Calculated properties

crystal & symmetry & functional & result \\
\hline
ordered In₀.₄Ga₀.₂Al₀.₄P & Imm2, orthorhombic & PET-OMat-S (machine-learned potential) & cell volume per atom 22.9 Å3/atom \\
O₂RbSc & P6₃/mmc, hexagonal & DFT (PBE) & calculated E_g (direct) 3.866 eV \\